Computed values

formula	space group	case	method	remark	result	experimental value
WMoS2Se2	-	sheet, +3.2% uniaxial strain along a shortest lattice vector	rev-vdW-DF2	-	lowest optical phonon frequency at Γ (imaginary shown as negative) 114.2 cm^-1	-
tetragonal zircon BiVO<sub>4</sub>	-	uniaxial [110] strain of +2.4%, laterally clamped	PBE	-	lowest optical phonon frequency at Γ (imaginary shown as negative) 39.51 cm^-1; mean electronic dielectric constant ε<sub>∞</sub> 5.599; long-wavelength refractive index n<sub>∞</sub> averaged over polarisation directions 2.366	unstrained BiVO4 (phase not stated): refractive index 2.45 (single crystal, at 670 nm, mean refractive index)
ThSn	Pm-3m	-	r2SCAN+D3(BJ)-ATM	-	atomic volume 28.8 Å3/atom	-
Hf3ZrO8	Pmm2	-	HSE06@PBE	-	calculated E<sub>g</sub> 6.38 eV	-
WSSe	P-6m2	+4.5% biaxial strain in the (0001) plane	PBE+D3(BJ)	-	unit-cell parameter a 3.357 Å; unit-cell parameter c 24.54 Å; mass per unit volume 8.175 g/cm3; average nearest-neighbor distance 2.493 Å; minimum distance from W to its nearest neighbors 2.446 Å; longest W bond length in the first coordination shell 2.557 Å	-
Al<sub>2</sub>SeS	-	2D slab, in-plane ε<sub>xx</sub> = ε<sub>yy</sub> = +0.75%	PBEsol	-	average nearest-neighbor distance 2.390 Å; thickness excluding van der Waals radii 4.816 Å; minimum distance from S to its nearest neighbors 2.347 Å; longest S bond length in the first coordination shell 2.347 Å	-
ZrTiSi<sub>2</sub>	Pmc2<sub>1</sub>	uniaxially strained by +0.5% along [001]	PET-OMAD-S (machine-learned potential)	-	E<sub>strained</sub> − E<sub>unstrained</sub> 0.215 meV/atom; σ (uniaxial, tension positive) 0.807 GPa	-
Sr<sub>2</sub>RuFeO<sub>6</sub>	P4/mmm	-	r2SCAN	doubtful: it includes the strain energy of another functional's geometry	E<sub>f</sub> -2.16 eV/atom	-
CaAl2TiO6	P4/mmm	-	PBEsol	-	directionally averaged hole effective mass (harmonic mean) 0.604 m_e	-
MnP-type PtGe	Pnma	biaxially strained by -1.2% in the (001) plane	LDA	-	D(E) averaged from about 0.2 eV below to about 0.2 eV above E<sub>F</sub> 0.253 states/eV per atom	-
TaNbV<sub>2</sub>O<sub>10</sub>	Amm2	biaxially strained by +3% in the (001) plane	PW91	doubtful	electron effective mass 1.17 m_e	-
CdMnTe<sub>2</sub>	R3m	-	PBEsol	not the ground state	maximum atom-resolved spin moment 4.262 μB	-
FeCoB	Fmmm	-	PBE	-	atomic volume 8.9 Å3/atom	-
Mg<sub>2</sub>CdZnO<sub>4</sub>	P3m1	at p = 1.5 GPa	LDA	-	lowest optical phonon frequency at Γ (imaginary shown as negative) 53.89 cm^-1	-
Mg6S5Se	P3m1	-	r2SCAN	doubtful: it includes the strain energy of another functional's geometry	E<sub>f</sub> -1.63 eV/atom	-
Mn3Fe3Cd2	P-6m2	-	PBEsol	doubtful	mass per unit volume 8.931 g/cm3	-